Calculated properties

Within DFT (PBE), a neutral Li interstitial in NbPS [Immm] (30-atom cell) is found to have a DOS within ~0.4 eV of E$_F$ of 0.511 states/eV per atom.
Zr6Co7Al16 [Fm-3m] was studied in DFT (PBEsol), where its DOS within ~0.4 eV of E$_F$ equals 0.720 states/eV per atom.
Within DFT (PBE), orthorhombic CuLiNbZr [Pmm2, #25] is found to have a DOS within ~0.4 eV of E$_F$ of 0.840 states/eV per atom.
monoclinic CHf$_6$N$_5$ [P2/m, #10] was studied in DFT (PBEsol), where its DOS within ~0.4 eV of E$_F$ equals 0.274 states/eV per atom.
Within DFT (PBEsol), Fe7Ru [Im-3m] is found to have a DOS within ~0.4 eV of E$_F$ of 0.970 states/eV per atom, a spin polarization P close to the Fermi level of 30.83 % and a highest spin magnetic moment among all atomic sites of 2.315 μ_B.
Within rev-vdW-DF2, a Pd-for-Co substitution in tetragonal CoFe$_3$ [P4/mmm, #123] (25% Pd) is found to have a DOS within ~0.4 eV of E$_F$ of 0.783 states/eV per atom, a spin polarization P close to the Fermi level of -23.92 %, a total spin magnetic moment of the cell of 36.18 μ_B and a highest spin magnetic moment among all atomic sites of 2.621 μ_B.
V substituting for Ta in TaGeSi [P3212] (1 in 9) was studied in LAK, where its DOS within ~0.4 eV of E$_F$ equals 0.308 states/eV per atom.
Within DFT-LDA, hexagonal OZr$_3$ [P6$_3$22, #182] is found to have a DOS within ~0.4 eV of E$_F$ of 0.700 states/eV per atom.
A neutral B vacancy (next to 3 N) in B3N2P [P3m1] (24-atom cell) was studied in r²SCAN+rVV10, where its DOS within ~0.4 eV of E$_F$ equals 0.194 states/eV per atom.
A neutral missing La atom in cubic Bi$_4$La$_3$Pt$_3$ [I-43d, #220] (40-atom cell) was studied in DFT (r2SCAN), where its DOS within ~0.4 eV of E$_F$ equals 0.758 states/eV per atom.
Within DFT (PBE), HfTi4N5 [R-3m] is found to have a DOS within ~0.4 eV of E$_F$ of 0.399 states/eV per atom.
orthorhombic O$_8$SnV$_3$ [Immm, #71] was studied in DFT (PBE), where its DOS within ~0.4 eV of E$_F$ equals 0.463 states/eV per atom, its spin polarization P close to the Fermi level equals 95.97 %, its highest spin magnetic moment among all atomic sites equals 1.191 μ_B and its mixing energy relative to VO$_2$ and SnO$_2$ in the P42/mnm structure equals 55.72 meV per atom.
Within DFT (PBE), a neutral missing C atom in CHf$_2$In MAX phase [P6$_3$/mmc, #194] (32-atom cell) is found to have a DOS within ~0.4 eV of E$_F$ of 0.348 states/eV per atom.
Within GFN1-xTB (tight binding), Bi substituting for Se (next to 3 Nb) in NbWSe4 [P-6m2] (6.25% Bi) is found to have a DOS within ~0.4 eV of E$_F$ of 0.602 states/eV per atom.
Within DFT (r2SCAN), a F-for-O substitution in tetragonal BiO$_2$Y$_2$ [I4/mmm, #139] (under -0.75% of biaxial strain in the (001) plane (on the ordered crystal's own axes), 1 in 10) is found to have a DOS within ~0.4 eV of E$_F$ of 0.112 states/eV per atom.
Within DFT (PBEsol), hexagonal CN$_2$TiW$_2$ [P-6m2, #187] is found to have a DOS within ~0.4 eV of E$_F$ of 0.239 states/eV per atom.
Within DFT (r2SCAN), orthorhombic Ir$_2$Si$_2$TaZr [Pmn2$_1$, #31] is found to have a DOS within ~0.4 eV of E$_F$ of 0.445 states/eV per atom.
orthorhombic CNNb$_2$ [Amm2, #38] was studied in DFT (r2SCAN), where its DOS within ~0.4 eV of E$_F$ equals 0.481 states/eV per atom.
Within rSCAN, rhombohedral AsGa$_2$N [R3m, #160] is found to have a DOS within ~0.4 eV of E$_F$ of 0.116 states/eV per atom.
Neutral antisite Sb on the Ni sublattice in monoclinic NiSbSe$_4$ [P2/m, #10] (24-atom cell) was studied in DFT (PBE), where its DOS within ~0.4 eV of E$_F$ equals 0.487 states/eV per atom.
Within DFT (r2SCAN), neutral antisite Hf on the Ni sublattice in tetragonal HfNi$_2$Si$_2$ [I4/mmm, #139] (25-atom cell) is found to have a DOS within ~0.4 eV of E$_F$ of 0.415 states/eV per atom.
Within DFT (r2SCAN), tetragonal CuTaZr [I4mm, #107] is found to have a DOS within ~0.4 eV of E$_F$ of 0.846 states/eV per atom.
A neutral missing Nb atom in hexagonal ordered Ta$_{0.5}$Nb$_{0.5}$C [P-6m2, #187] (32-atom cell) was studied in DFT (PBEsol) (remark: doubtful), where its DOS within ~0.4 eV of E$_F$ equals 0.349 states/eV per atom.
Within DFT (PBEsol), monoclinic SeSnTe$_3$W [C2/m, #12] is found to have a DOS within ~0.4 eV of E$_F$ of 0.518 states/eV per atom.